crystal, symmetry, case, theory, remark, result
monoclinic HfO2, -, "pair made of a hafnium vacancy defect and an oxygen vacancy defect (Vac(Hf)–Vac(O)), 3-coordinate O site, mean O–Hf bond length 2.08 Å, spin-only moments 2 μB (charge +2) and 1 μB (charge +1)", r²SCAN + one-dimensional multiphonon theory with HSE06 coupling, "one charge would lose its carrier to a band; the host also self-traps holes; from an extrapolated curve; such values missed their lab check badly, and real capture can be far faster", direct MPE hole capture cross section at 300 K (initial charge +1) 7.3e-22 cm²
tetragonal SrTiO3, -, "technetium on the titanium site (Tc(Ti)), total magnetic moment 0 μB for q = +3 and 1 μB for q = +2", HISS + one-dimensional multiphonon theory with HSE06 coupling, "depends on the cell's size; may include a distortion of the host itself; from an extrapolated curve; other routes probably dominate; such values missed their lab check badly, and real capture can be far faster", "direct non-radiative multiphonon capture cross-section for electrons at 300 K, defect initially in charge state +3 5.1e-23 cm²"
bixbyite In2O3, Ia-3, "pair made of gallium on the indium site and an indium vacancy defect (Ga(In)–Vac(In)), 6-fold O-coordinated In site (mean distance 2.19 Å) and 6-fold O-coordinated In site (mean distance 2.19 Å), total magnetic moment 2 μB for q = +1 and 1 μB for q = 0", DD-r²SCAN + one-dimensional multiphonon theory with HSE06 coupling, "the same atoms are lower as another defect; other routes probably dominate; such values missed their lab check badly, and real capture can be far faster", "direct non-radiative multiphonon capture cross-section for electrons at 300 K, defect initially in charge state +1 1.9e-16 cm²"
wurtzite AlN, P63mc, "Co on Al's site, net spin 5 μB at charge +1 and 4 μB at charge 0", DD-r²SCAN + one-dimensional multiphonon theory with HSE06 coupling, "other routes probably dominate; such values missed their lab check badly, and real capture can be far faster", direct MPE hole capture cross section at 300 K (initial charge 0) 8.7e-19 cm²
HfZrO4, Pc, "vacancy of O next to a vacancy of Zr, on the O site with 1 Hf + 2 Zr neighbours at a mean 2.11 Å, net spin 1 μB at charge +1 and 0 μB at charge 0, in a metastable form at charge +1", DD-r²SCAN + one-dimensional multiphonon theory with HSE06 coupling, "the carrier changes its orbital on the way; the host also self-traps holes; from an extrapolated curve; other routes probably dominate; such values missed their lab check badly, and real capture can be far faster", direct MPE hole capture cross section at 300 K (initial charge 0) 8.1e-18 cm²
monoclinic Ga2O3, -, "rhodium on the gallium site (Rh(Ga)), 6-coordinate Ga site, mean Ga–O bond length 2.00 Å, spin-only moments 1 μB (charge +1) and 0 μB (charge 0)", r²SCAN + one-dimensional multiphonon theory with HSE06 coupling, "the host also self-traps holes; from an extrapolated curve; such values missed their lab check badly, and real capture can be far faster", direct MPE hole capture cross section at 300 K (initial charge 0) 6.4e-16 cm²
4H-SiC, P63mc, "Ga on Si's site next to interstitial H, on the quasi-cubic site of Si, net spin 1 μB at charge -1 and 0 μB at charge -2", HSE06 + one-dimensional multiphonon theory, "one charge is never the lowest (negative U); the pair isn't bound at some charges; from an extrapolated curve; other routes probably dominate; such values missed their lab check badly, and real capture can be far faster", "direct MPE hole capture cross section at 300 K (initial charge -2) 1.1e-17 cm²; direct MPE hole capture cross section at 150 K (initial charge -2) 1.6e-17 cm²; direct MPE hole capture cross section at 450 K (initial charge -2) 1.2e-17 cm²; hole capture coefficient Cp at 300 K by direct multiphonon capture, initial charge state -2 9.8e-11 cm³/s; Ea of the hole-capture cross-section σp(T) around 300 K (initial charge state q = -2) 0.00 eV"
c-Si, -, "cadmium on a lattice site (Cd(Si)), total magnetic moment 2 μB for q = 0 and 1 μB for q = -1", HISS + one-dimensional multiphonon theory with HSE06 coupling, "the spin is unsure; from an extrapolated curve; other routes probably dominate; such values missed their lab check badly, and real capture can be far faster", direct MPE hole capture cross section at 300 K (initial charge -1) 6e-19 cm²
monoclinic ZrO2, P2_1/c, "manganese on the zirconium site (Mn(Zr)), total magnetic moment 4 μB for q = -1 and 5 μB for q = -2", DD-r²SCAN + one-dimensional multiphonon theory with HSE06 coupling, "from an extrapolated curve; such values missed their lab check badly, and real capture can be far faster", "direct non-radiative multiphonon capture cross-section for electrons at 300 K, defect initially in charge state -1 1.1e-20 cm²"
alpha-Al2O3, -, "pair made of germanium on the aluminum site and an oxygen vacancy defect (Ge(Al)–Vac(O)), total magnetic moment 1 μB for q = -2 and 0 μB for q = -3", HISS + one-dimensional multiphonon theory with HSE06 coupling, "the same atoms are lower as another defect; a lower electronic state was found; such values missed their lab check badly, and real capture can be far faster", "direct non-radiative multiphonon capture cross-section for electrons at 300 K, defect initially in charge state -2 1.8e-19 cm²"
tetragonal GeO2, -, "oxygen vacancy defect (Vac(O)), total magnetic moment 1 μB for q = +1 and 0 μB for q = 0", HSE06 + one-dimensional multiphonon theory, "one charge is never the lowest (negative U); from an extrapolated curve; near or past the s-wave limit, so it only shows fast capture; such values missed their lab check badly, and real capture can be far faster", "direct non-radiative multiphonon capture cross-section for electrons at 300 K, defect initially in charge state +1 2.4e-12 cm²; direct non-radiative multiphonon capture cross-section for electrons at 150 K, defect initially in charge state +1 5.2e-12 cm²; direct non-radiative multiphonon capture cross-section for electrons at 450 K, defect initially in charge state +1 1.5e-12 cm²; nonradiative electron capture coefficient at 300 K, direct multiphonon emission, for a center initially in charge state +1 5.4e-05 cm³/s; Ea of the electron capture cross section around 300 K, defect initially in charge state +1 -0.03 eV"
anatase (TiO2), -, "nitrogen on the oxygen site (N(O)), total magnetic moment 1 μB for q = 0 and 0 μB for q = -1", HSE06 + one-dimensional multiphonon theory, "one charge is never the lowest (negative U); the host also self-traps holes; other routes probably dominate; such values missed their lab check badly, and real capture can be far faster", "direct MPE hole capture cross section at 300 K (initial charge -1) 3.4e-15 cm²; direct MPE hole capture cross section at 150 K (initial charge -1) 5.5e-15 cm²; direct MPE hole capture cross section at 450 K (initial charge -1) 3e-15 cm²; hole capture coefficient Cp at 300 K by direct multiphonon capture, initial charge state -1 3.3e-08 cm³/s; Ea of the hole-capture cross-section σp(T) around 300 K (initial charge state q = -1) -0.01 eV"